DFT results

* neutral complex [WOF4(H2O)] in water, singlet state, distorted octahedral geometry: B3LYP-D4/C-PCM with no outer waters W-F distance 1.884 Å, W–O bond length for the oxo ligand 1.693 Å, W–OH₂ distance 2.295 Å